AlN, complex of a scandium dopant on an aluminum site and a boron dopant on an aluminum site, charge -1, spin 1/2, about C1 symmetry, nucleus: Al with 4 N at 1.88 to 1.90 Å, 5.31 Å from the atom with the most spin
functional: DD-PBE0 on HSE06 geometries
remark: the isotropic part lacks core polarization
isotropic ²⁷Al hyperfine coupling a: 53.6 MHz
axial ²⁷Al hyperfine coupling b (A∥ = a + 2b): 2.15 MHz

MgZn7Se8 in F-43m, niobium dopant on a zinc site, ordered alloy, 4-fold Se-coordinated 4b site, mean host bond length 2.47 Å, optimal growth conditions for incorporation on this site, μ(Nb) = -0.35 eV and μ(Zn) = -0.17 eV with respect to the elements
functional: r2SCAN with HSE06 band edges
remark: not checked against measurements
formation energy with Fermi level at valence band top (charge +2): -0.21 eV
formation energy with Fermi level at valence band top (charge +1): 0.34 eV
formation energy with Fermi level in mid gap: 1.59 eV

TiAlN2 in I41/amd, interstitial P, P takes a site of N and pushes that atom out, under 1 bar each of PH3 and H2, if no compound forms
functional: RPBE on rescaled r2SCAN geometries
remark: not checked against measurements; the small cell strains the interstitial, raising its energy
log10 of the solubility in P atoms per host atom (100 °C): -94.6
log10 of the solubility in P atoms per host atom (400 °C): -52.2
log10 of the solubility in P atoms per host atom (800 °C): -32.5

β-Ga2O3 in C2/m, complex of a missing gallium atom and a calcium dopant on a gallium site, on Ga bonded to 4 O at 1.84 Å on average and Ga bonded to 6 O at 2.00 Å on average, magnetization 0 μB per cell at charge -2 and 1 μB per cell at charge -3, not the lowest-energy form at charge -2
functional: HISS
remark: one charge is never the lowest (negative U); may be a broken-symmetry spin state; the pair isn't bound at some charges; an unsure charge correction; the carrier's state changes on the way, so the curve is extrapolated; such barriers missed their lab check, and real ones can be far lower
Marcus capture barrier (electron capture at charge -2): 0.45 eV

bare (10-10) facet of hexagonal wurtzite ZnO, F atom (bonded to 2 Zn of the surface) of reacted NF3 (split into FN (on O) and 2 × F (on Zn)), surface concentration Γ = 0.75 nm⁻²
functional: r2SCAN ΔSCF on r2SCAN+rVV10 geometries
remark: not checked against measurements; other products may be lower
core-level F 1s binding-energy shift (relative to F bonded to N in gaseous NF3): -5.84 eV
initial-state part of the F 1s shift (relative to F bonded to N in gaseous NF3): -3.81 eV
final-state (screening) part of the F 1s shift (relative to F bonded to N in gaseous NF3): -2.03 eV

aqueous [Mn(H2PO4)(H2O)5]²⁺, octahedral, quintet, ligand bound by 1 phosphoryl O, protonated at phosphoryl O ×2; ligand, in any protonation state: phosphate
functional: ωB97M-V/SMD//B3LYP-D4 with 12 explicit outer waters
total intrinsic atomic orbital charge on the outer waters: 0.83 e

silicon vacancy near the interface of HfO2/SiO2 on the (001) surface of Si, depth 3.0 Å into Si measured from interface 1, the upper Si(001) face facing SiO2, site bonded to 4 Si, Fermi energy at the Si VBM, μ_Si referenced to Si
functional: hybrid DFT (HSE06)
remark: one site in one model; not converged with the cell's size; not checked against measurements
formation energy (charge -2): 5.78 eV

Mg/Hf co-substituted AlN in the layered hexagonal phase, kept flat, with cation-site fractions of 16.7% and 16.7%, respectively, epitaxial constraint: wurtzite-phase (0001), biaxial strain +1%, single quasirandom configuration, Al32Mg8Hf8N48
functional: DFT (LDA)
remark: not checked against measurements
energy relative to the wurtzite film: 157.4 meV per formula unit

rs-GaN with 4.17 cation% Be and 4.17 cation% Hf, fully relaxed Ga44Be2Hf2N48 supercell, one special quasi-random structure
functional: r2SCAN+rVV10
effective coordination number of Ga: 5.9
mean bond length of Ga: 2.104 Å
effective coordination number of Hf: 5.9
mean bond length of Hf: 2.167 Å
effective coordination number of Be: 3.0
mean bond length of Be: 1.714 Å

InN (11-20) surface, otherwise clean, reaction H2(g) + CH3* → H* + CH4(g) (exchange with a surface group; the molecule's H atom bonds to the surface group's C atom, and the rest of the molecule stays on the surface) at a surface In atom, H adsorbed on a neighbouring N atom, 1.40 nm² slab cell
functional: HSE06-D3(BJ)//r2SCAN+rVV10
remark: not checked against measurements
adsorption energy before reaction (negative if bound): -0.16 eV
reaction energy (from the separated reactants to the separated products): 0.12 eV
reaction energy (from the separated reactants to the adsorbed products, before desorption): -0.27 eV
desorption energy of the gaseous product: 0.38 eV

interstitial O near the interface of amorphous HfO2 on amorphous InGaZn4O7, 2.4 Å into the amorphous HfO2 from interface 1, bonded to 3 Hf + 1 O at charge +2, bonded to 4 Hf at charge -2
functional: DFT (r2SCAN)
remark: one site in one model; a metastable level in HSE06; the glass itself may hold the carrier; the defect moves or rebonds away from this site; its depth differs with its charge; the same calculation in HSE06 missed its lab check
transition level above valence band of amorphous InGaZn4O7 (+2/+1): 0.83 eV

Mg diffusion along the coincidence interface of Cu(111) with N-terminated WC-type TaN(0001), matched at 4:3 surface cells, rotated by 30°, TaN strained by -0.6% and -0.6%
functional: DFT-PBEsol
remark: the same calculation in r2SCAN missed its lab check; an idealized interface
energy of the substitutional Mg above the most stable state of Mg there: 0.00 eV
energy of the pair of substitutional Mg and a vacancy on Cu sites above the most stable state of Mg there: 0.25 eV

amorphous In-Zn mixed oxide with a molar In-to-Zn ratio of 1:2, O atom (bonded to 1 In and 3 Zn; 2.89 Å from the defect) at an O vacancy (charge +2; the missing O was bonded to 1 In and 3 Zn; nearest metals Zn at 2.3 Å, In at 2.4 Å, Zn at 2.8 Å, Zn at 2.9 Å and Zn at 3.0 Å)
functional: HSE06 on r2SCAN geometries
remark: such values missed their lab check; a learned potential made the glass
quadrupole coupling C_Q of ¹⁷O: 0.90 MHz

amorphous In-Ga oxide (In:Ga = 1:5), O atom (bonded to 3 Ga; 2.84 Å from the defect) at an O vacancy holding one H (charge +1; as H on metal; the missing O was bonded to 1 In and 2 Ga; nearest metals Ga at 1.9 Å, Ga at 2.1 Å, In at 2.2 Å, Ga at 3.6 Å and Ga at 3.6 Å)
functional: LAK on r2SCAN geometries
remark: such values missed their lab check; a learned potential made the glass
quadrupole coupling C_Q of ¹⁷O: 6.26 MHz

bare (001) face of tetragonal-phase SrTiO3, terminated by a TiO2 plane, etch step *OH + *OH → *O + H2O(g) (H2O forming from OH and a neighbouring OH; once the site has reacted with 2 HCl), 1.21 nm² surface cell
functional: RPBE//r2SCAN+rVV10
remark: not checked against measurements; a better way to the gas may need less
desorption energy of the gaseous product: 0.40 eV

monoclinic HfO2, complex of a tungsten dopant on a hafnium site and a tin dopant on a hafnium site, charge -1, spin 1/2, about C1 symmetry, nucleus: O with 3 Hf at 2.12 to 2.19 Å and 1 Sn at 2.33 Å, 5.57 Å from the atom with the most spin
functional: hybrid DFT (HSE06)
remark: this charge is never the stable one; may be spin-contaminated
isotropic ¹⁷O hyperfine coupling a: 96.7 MHz
axial ¹⁷O hyperfine coupling b (A∥ = a + 2b): 10.9 MHz
quadrupole coupling eQVzz/h of ¹⁷O: -0.75 MHz
field-gradient asymmetry η: 0.30
net spin on the atom (in its Voronoi cell): -0.087 electrons
net s spin on the atom (in its PAW sphere): -0.011 electrons